Calculated properties

- SrAg₂GeS₄ in I222, No. 23: r²SCAN+rVV10 rigidity modulus 20 GPa, tensile modulus 53 GPa